Computed values

[SevenNet-0 (machine-learned potential)] NbTaAl2 (space group Cmmm, no. 65): lowest optical phonon at the zone centre (negative if imaginary) = 88.89 cm⁻¹
[DFT-PBEsol] AlBNP (space group P3m1, no. 156), uniaxial strain ε = -3% along [1-100]: lowest optical phonon at the zone centre (negative if imaginary) = 175.6 cm⁻¹, mean lattice thermal conductivity at 300 K = 209.6 W/(m K), lattice thermal conductivity across the c axis at 300 K = 250.5 W/(m K), lattice thermal conductivity along the c axis at 300 K = 127.7 W/(m K), mean lattice thermal conductivity at 300 K with a single isotope of each element = 214.4 W/(m K)
[DFT-PBEsol] ScZrRuCo (space group P4mm), +2.4% biaxial strain in the (100) plane, other dimensions held: lowest optical phonon at the zone centre (negative if imaginary) = 109.7 cm⁻¹
[PET-MAD-S 1.6 (machine-learned potential)] cubic perovskite BaMoO3 (space group Pm-3m), +3.6% biaxial strain in the (001) plane: lowest optical phonon at the zone centre (negative if imaginary) = 126.5 cm⁻¹
[bond-order (force field)] cubic CdSe (space group F-43m, no. 216), uniaxial strain ε = -1.5% along [110]: lowest optical phonon at the zone centre (negative if imaginary) = 227.9 cm⁻¹
[r²SCAN+D4] Ba4As2HBr (space group R-3m, no. 166), +1.5% (0001) biaxial strain: lowest optical phonon at the zone centre (negative if imaginary) = 36.21 cm⁻¹, mean electronic relative permittivity = 5.850, long-wavelength refractive index (mean over directions) = 2.419
[DFT-r2SCAN] NbHf2SiC4 (space group P3m1, no. 156): lowest optical phonon at the zone centre (negative if imaginary) = 55.92 cm⁻¹
[DFT-HSE06] Ag3Pd (space group Pm-3m, no. 221), at the lattice parameters of Ag3Cu: lowest optical phonon at the zone centre (negative if imaginary) = 122.0 cm⁻¹